Simulation summary

- amorphous oxide of In and Zn in the atomic ratio 1:5, In atom (neighbours O at 2.06, 2.11, 2.19 and 2.19 Å; nearest metal Zn at 2.68 Å; 2.32 Å from the defect) with the most spin in its sphere at an O vacancy (charge +1; the missing O was bonded to 2 In and 2 Zn; nearest metals Zn at 2.0 Å, In at 2.3 Å, Zn at 2.5 Å, In at 2.9 Å and Zn at 3.3 Å): LAK on r2SCAN geometries (remark: not checked against measurements; a learned potential made the glass; it may ionize in a larger cell; the isotropic part lacks core polarization; this form is never the stable one in HSE06) ¹¹⁵In isotropic hyperfine coupling constant 2026 MHz, principal ¹¹⁵In hyperfine coupling constant of least magnitude 1984 MHz, intermediate-magnitude principal value of the ¹¹⁵In hyperfine tensor 1990 MHz, strongest principal hyperfine coupling to the indium-115 nucleus 2104 MHz